gas-phase dissociative electron attachment e⁻ + ZrF(NMe2)2 → Zr(NMe2)2 + F⁻ / ωB97M-V//ωB97X-D3(BJ) (remark: not checked against measurements; a ground state's spin is unsure; spin-contaminated) / thermochemical threshold at 0 K 3.58 eV
amorphous organosilicate dielectric (SiCOH) with a CH₂ bridge fraction of 0.25 (model composition Si₃₂C₁₆O₄₈H₃₂), one Kr atom, at one cell's lowest site, centred 3.05 Å from the nearest atom of the undisturbed glass, closest contact Kr to H 3.11 Å / r2SCAN on r2SCAN+rVV10 geometries (remark: not checked against measurements; the glass is a bond-switching model) / solution energy (relative to the free gas, negative if bound) -0.10 eV
amorphous Si₃N₄ with surface densities of 4.3 NH₂ and 4.3 NH per nm², reaction N-H* + MoO2Cl2 → N-MoO2Cl* + HCl at a full inhibitor layer of acetylacetone (enol) (bound by Hacac + NH2* → C5H7O2* + NH3; 3.4 per nm²), less one molecule per cell,, 1.16 nm² cell / rev-vdW-DF2//r2SCAN+rVV10 (remark: not checked against measurements; its edge-sharing tetrahedra may be unusually reactive; one patch of a glass that a learned potential made; the slab has a lower form) / transition-state level, with the zero of energy at the separated reactants 0.36 eV / energy barrier with respect to the adsorbed state 1.19 eV / energy change of reaction from isolated reactants to adsorbed products 0.20 eV / net reaction energy with reactants and products at infinite separation 0.54 eV
O interstitial in amorphous In-Ga-Zn-O (In:Ga:Zn = 3:2:1), at a site where it rests at charge 0 as a peroxide ion, with O bonded to Ga at 1.93 Å, In at 2.28 Å, and O bonded to In at 2.25 Å, Fermi level at the conduction band minimum, against ½O2 / HISS (remark: a learned potential made the glass; not checked against measurements, and a related check on crystals missed; one site in one model; includes a lasting rearrangement of the glass) / ΔEf (charge 0) 0.65 eV
indium zinc oxide (amorphous, 1 In per 3 Zn), O atom (neighbours Zn at 2.02 Å (which has 4 O), Zn at 2.03 Å (4 O), Zn at 2.08 Å (4 O), In at 2.17 Å (6 O)), defect-free, quenched sample 4, 1 eV broadening, energy scale calibrated to ZnO's measured peak / LAK with a full core hole on r2SCAN geometries (remark: such values missed their lab check; a learned potential made the glass) / oxygen K-edge photoabsorption onset (defined by σ reaching 0.25 Mb) 531.86 eV / centroid energy of the O K-edge absorption spectrum between 528 and 548 eV 538.27 eV / energy of the 1st of 3 peaks in the oxygen K-edge X-ray absorption spectrum 534.1 eV / O K-edge absorption peak energy (2nd of 3 peaks) 537.9 eV / O K-edge absorption peak energy (3rd of 3 peaks) 545.5 eV
Ti adatom on free-standing monolayer GaS / rev-vdW-DF2 (remark: the same atoms are lower as another defect; an unsure charge correction; such values missed their lab check) / (-1/-2) level relative to the valence band maximum 2.72 eV / (-1/-2) level's depth below the conduction band minimum -0.29 eV / (-1/-2) charge transition level relative to the vacuum level -3.73 eV
amorphous Ga2O3, O atom (bonded to 3 Ga; 3.93 Å from the defect) at interstitial H (charge -1; as a hydroxyl; nearest metals Ga at 2.4 Å, Ga at 2.4 Å, Ga at 2.5 Å, Ga at 2.8 Å and Ga at 3.2 Å) / DFT (r2SCAN) (remark: such values missed their lab check; a learned potential made the glass; metals trap two of the electrons, and in HSE06 such forms are almost never as stable as charge +1; includes a lasting rearrangement of the glass) / ¹⁷O NMR quadrupolar coupling parameter C_Q 5.16 MHz / quadrupolar asymmetry parameter ηQ 0.03
amorphous ZrF₄, reaction Zr(acac)* + F* + Sn(acac)2(g) → Zr(acac)2* + SnF(acac)(g) at a top Zr atom (originally bonded to 6 F), 1.39 nm² cell / rev-vdW-DF2//r2SCAN+rVV10 (remark: not checked against measurements; a state may be metastable; crowded by its periodic images; one site of one small amorphous model) / ΔE_rxn for the ligand-uptake step -0.57 eV
polar dissociation of an isolated SnBr₂I molecule to SnBrI⁺ and Br⁻ by electron impact / r2SCAN-D4//ωB97X-D3(BJ) (remark: not checked against measurements) / thermochemical threshold at 0 K 7.35 eV
t-Hf₀.₅Zr₀.₅O₂:Sc (P42/nmc) with 6.25% Sc on the cation sublattice and 1.56% charge-compensating V_O on the O sublattice, clamped to the polar phase's (111) plane at +1% biaxial strain, in its own lowest orientation, one quasi-random Hf15Zr15Sc2O63 cell / DFT (LDA) (remark: not checked against measurements) / ⟨ε∞⟩ 5.34
a-In–Ga–Zn–O with cation ratio In:Ga:Zn = 3:1:2, Zn atom (bonded to 4 O; 3.68 Å from the defect) at interstitial H (charge -1; as H on metal; nearest metals Zn at 1.7 Å, Zn at 1.7 Å, In at 3.0 Å, In at 3.2 Å and Ga at 3.3 Å) / DFT (r2SCAN) (remark: such values missed their lab check; a learned potential made the glass; the structure isn't a minimum in HSE06; usually not the lowest form at this charge; includes a lasting rearrangement of the glass) / QCC C_Q for Zn-67 -13.6 MHz / quadrupolar asymmetry parameter ηQ 0.30
dissociation of adsorbed AlHCl₂ into AlHCl* and Cl* on Al-terminated θ-CuAl₂(001) / RPBE//rev-vdW-DF2 (remark: this method puts whole depositions too far uphill) / reaction energy with each species adsorbed separately -0.04 eV
tetragonal WSi₂ (I4/mmm, tetragonal), (100) top surface, current along [010], single crystal with fully diffuse surfaces / r2SCAN + a Boltzmann size-effect model (remark: not checked against measurements; its bulk resistivity comes from a calculation that missed its lab check) / resistivity of a 5 nm wide square wire at 295 K 91.4 uOhm cm / resistivity of a 10 nm wide square wire at 295 K 54.0 uOhm cm / resistivity of a 20 nm wide square wire at 295 K 34.1 uOhm cm
[Ir(OH)₃(H₂O)₃]⁺/⁰ couple in water / ωB97M-V/C-PCM//B3LYP-D4 with no outer waters and a literature proton hydration energy (remark: the same calculation in ωB97M-V/SMD missed its lab check) / standard electrode potential relative to the standard hydrogen electrode (SHE) 0.94 V
α-quartz SiO₂ (P3₂21, trigonal), C on the Si site / r2SCAN with HSE06 band edges / most positive stable charge 1 e / lowest charge state that is stable -2 e
gas-phase reaction cyclo[CH(SiH3)CHCHCHCH] → cyclo[C(SiH2)CHCHCHCH] + H2 / RPBE//PBE0-D3(BJ) (remark: not checked against measurements) / ΔrH(298 K) 150.5 kJ/mol